DFT results

r2SCAN molecular dynamics run on fluorinated monoclinic ZrO2(001), with 7.5 bridging F per nm², recoil ejection of O from the surface, kick along the outward normal to the O atom, which has 3 O-Zr bonds to the surface and lies 1.75 Å below the highest atom, 1.07 nm² cell at 0 K, one trajectory after a recoil of 12.27 eV finished: greatest force pulling the O back = 5.39 eV/Å, rise of the O at the greatest force = 1.96 Å, angle of its flight from the normal (as the O comes clear) = 22 degrees, kinetic energy of its lateral motion (as the O comes clear) = 0.10 eV, kinetic energy of the slab (as the O comes clear) = 0.78 eV, largest displacement in the slab (as the O comes clear) = 0.43 Å